Calculated properties

Crystal & Symmetry & Functional & Volume [Å3/atom] \\
\hline
cubic Nd$_3$AsSe$_3$ & #214 & r²SCAN+rVV10 & 30.6 \\
NiTc2O8 & P-3 & r²SCANh & 15.6 \\